{"compound": "CsEr2TaW2O12", "space_group": "C2/c, #15", "method": "PBE0", "mass per unit volume [g/cc]": 5.41, "energy above the lowest-energy combination of other phases [meV atom⁻¹]": 46}